Simulation summary

LAK gives Zr substituting for Th in ThB6 in Pm-3m (1 in 4) a near-Fermi-level density of states (DOS, window half-width ≈ 0.4 eV) of 0.232 states/eV per atom. LDA gives the neutral Ru_Cu defect (next to 2 Cu and 6 Ru) in Ru3Cu3Al2 in R-3m (32-atom cell) a near-Fermi-level density of states (DOS, window half-width ≈ 0.4 eV) of 0.708 states/eV per atom.